First-principles data

With TASK on r²SCAN+rVV10 geometries, we obtain for a shorted capacitor of wurtzite Al0.67Sc0.33N (0001) between N-ended TaN(111) electrodes (8 cation planes thick, ordered alloy with zigzag chains of the rarer cation, rock-salt TaN strained to fit the film, abrupt single-domain model) (remark: the same calculation in r2SCAN+rVV10 missed its lab check; the electrode is strained by up to 5.4%; an electrode reconstructed; includes any change in the interface's bonding) a change in electron barrier height on polarisation reversal (pointing away from the electrode minus towards it) of -0.01 eV.
With PBEsol with a finer k-mesh on r²SCAN+rVV10 geometries, we obtain for an MFM capacitor of tetragonal (P4mm) KNbO3 (001) with its Co-terminated CoAl(001) top and bottom electrodes shorted (17 cation planes thick, ending in NbO2, CsCl-type CoAl strained to fit the film, abrupt single-domain model) (remark: the same calculation in r2SCAN+rVV10 missed its lab check; sensitive to the k-mesh; carriers spilled into the film in r2SCAN+rVV10, so barriers and fields reflect a pinned band edge, not the interface; includes any change in the interface's bonding) a change in electron barrier height on polarisation reversal (pointing away from the electrode minus towards it) of 0.56 eV.
With r²SCAN+rVV10, we obtain for a shorted metal-ferroelectric-metal structure of Pca2_1 Hf0.5Zr0.5O2(111) with N-terminated WN(0001) as top and bottom electrodes (6 cation planes thick, ordered alloy, NiAs-type WN strained to fit the film, abrupt single-domain model, polarization counted from cubic fluorite) (remark: this method missed its lab check; an electrode reconstructed; includes any change in the interface's bonding) a change in electron barrier height on polarisation reversal (pointing away from the electrode minus towards it) of -0.59 eV, an electron barrier change ΔΦn upon switching, scaled to the thick-film limit (polarization away from the electrode minus toward it) of -0.48 eV and an effective screening length λ of -0.066 Å.
With r²SCAN+rVV10, we obtain for a shorted capacitor of wurtzite GaN (0001) between Hf-ended HfN(111) electrodes (8 cation planes thick, rock-salt HfN strained to fit the film, single domain) (remark: this method missed its lab check; an interface reacted; a band edge is near the Fermi level in r2SCAN+rVV10, so carriers may spill into the film; includes any change in the interface's bonding) a change in electron barrier height on polarisation reversal (pointing away from the electrode minus towards it) of 1.25 eV, an electron barrier change ΔΦn upon switching, scaled to the thick-film limit (polarization away from the electrode minus toward it) of 1.32 eV and an effective screening length λ of 0.043 Å.
Calculations on a wurtzite AlN(0001) thin-film capacitor with its top and bottom Mo(110) electrodes shorted together (10 cation planes thick, bcc Mo strained to fit the film, abrupt single-domain model) with r²SCAN+rVV10 (remark: this method missed its lab check; includes any change in the interface's bonding) yield a change in electron barrier height on polarisation reversal (pointing away from the electrode minus towards it) of -0.65 eV, an electron barrier change ΔΦn upon switching, scaled to the thick-film limit (polarization away from the electrode minus toward it) of -0.64 eV and an effective screening length λ of -0.021 Å.
Calculations on a capacitor stack at 0 V (film: wurtzite GaN (0001), both electrodes: Zr-terminated ZrB2 (0001)) (8 cation planes thick, AlB2-type ZrB2 strained to fit the film, abrupt single-domain model) with r²SCAN+rVV10 (remark: this method missed its lab check; carriers spilled into the film in r2SCAN+rVV10, so barriers and fields reflect a pinned band edge, not the interface; includes any change in the interface's bonding) yield a change in electron barrier height on polarisation reversal (pointing away from the electrode minus towards it) of -1.67 eV, an electron barrier change ΔΦn upon switching, scaled to the thick-film limit (polarization away from the electrode minus toward it) of -1.57 eV and an effective screening length λ of -0.052 Å.
With TASK on r²SCAN+rVV10 geometries, we obtain for a capacitor stack at 0 V (film: wurtzite AlN (0001), both electrodes: Ti-terminated TiB2 (0001)) (8 cation planes thick, AlB2-type TiB2 strained to fit the film, abrupt single-domain model) (remark: the same calculation in r2SCAN+rVV10 missed its lab check; includes any change in the interface's bonding) a change in electron barrier height on polarisation reversal (pointing away from the electrode minus towards it) of -2.06 eV.
Calculations on a capacitor at V = 0 (film: wurtzite Al0.67Sc0.33N (0001), both electrodes: CoSi2 (111) with Si termination) (8 cation planes thick, ordered alloy with zigzag chains of the rarer cation, fluorite-type CoSi2 strained to fit the film, abrupt single-domain model) with LDA on r²SCAN+rVV10 geometries (remark: the same calculation in r2SCAN+rVV10 missed its lab check; an electrode reconstructed; includes any change in the interface's bonding) yield a change in electron barrier height on polarisation reversal (pointing away from the electrode minus towards it) of -0.11 eV.